Simulation summary

β-Si3N4, vacancy–H complex (V_N–H_i) by PBE0 (remark: the host may rearrange around v_N–H_i(0)) => binding energy (positive if they attract) (v_N(-1) + H_i(+1) → v_N–H_i(0)) 2.76 eV
monoclinic GeBr2F10 (001) surface (P21/c, #14), a half-occupied layer of F termination above a half-occupied layer of F, Br, F, F, a half-occupied layer of F, F, Ge, F, a half-occupied layer of F and F, from the bulk band edges by r²SCAN+rVV10 => electron affinity 5.13 eV
Chevrel-phase AgMo6S8 by DFT (r2SCAN) => volume 18.3 Å³/atom
4H-SiC, Mg–H complex (Mg_Si–H_i) by hybrid DFT (HSE06) => binding energy (positive if they attract) (Fermi level at the valence band's top) 1.13 eV, binding energy (positive if they attract) (Fermi level at mid-gap) 2.40 eV, binding energy (positive if they attract) (Fermi level at the conduction band's bottom) -0.34 eV, binding energy (positive if they attract) (between neutral defects) 3.54 eV
monoclinic TiIrSe4 (C2/m, #12) by r²SCAN+rVV10 => volume 21.2 Å³/atom
Bi2Te1.867Se1.133 (R-3m, #166), random solid solution by r²SCAN+rVV10 => volume 32.9 Å³/atom
tetragonal CdBeS2 (I-42d, #122), Li atom occupying a Cd lattice site, in the growth that favours it most by r²SCAN with HSE06 band edges => formation energy with Fermi level at valence band top (charge +1) 0.75 eV, formation energy with Fermi level at valence band top (charge 0) 1.07 eV, formation energy with Fermi level at valence band top (charge -1) 1.55 eV
monoclinic Pd7Se2 (001) surface (P21/c, #14), a half-occupied layer of Pd termination above Pd and Se by DFT (r2SCAN) => work function 5.02 eV
baddeleyite-type ScOF (11-1) surface, F termination above O by DFT (r2SCAN) => outer atoms move out from slab middle (F) -0.10 Å
monoclinic PtI3 (C2/c, #15), vacancy on the I sublattice, site 8f at 0.13 0.43 0.14 by DD-RSH-CAM => transition level above valence band (0/-1) 0.62 eV, transition level below conduction band (0/-1) 0.35 eV
tetragonal Ba2SeO5 (100) surface (I4mm, #107), 2 O termination above Ba2SeO by DFT (r2SCAN) => surface energy 0.59 J/m2
tetragonal Ag2CdO4 (I41/a, #88), vacancy on the Cd sublattice by hybrid DFT (HSE06) => transition level above valence band (0/-1) 0.91 eV, transition level below conduction band (0/-1) 1.24 eV, transition level above valence band (-1/-2) 1.11 eV, transition level below conduction band (-1/-2) 1.05 eV
tetragonal ZnGa2Se4 (P-42m, #111), N atom occupying a Se lattice site by r²SCAN with HSE06 band edges (remark: further charges may be stable) => transition level above valence band (0/-1) 0.86 eV, transition level below conduction band (0/-1) 1.32 eV
orthorhombic Ca2BiVO6 (Cmc21, #36), Pb atom occupying a Bi lattice site by hybrid DFT (HSE06) => transition level above valence band (+1/0) 0.96 eV, transition level below conduction band (+1/0) 3.24 eV, transition level above valence band (0/-1) 1.23 eV, transition level below conduction band (0/-1) 2.97 eV
hexagonal CdSe (P63mc, #186) by r²SCAN+rVV10 => computed band gap 1.05 eV [lab value: CdSe (hexagonal, P63mc): band gap = 1.74 eV]
orthorhombic Cu2SiSeS2 (Imm2, #44), Mg atom occupying a Cu lattice site, in the growth that favours it most by r²SCAN with HSE06 band edges => formation energy with Fermi level in mid gap 0.93 eV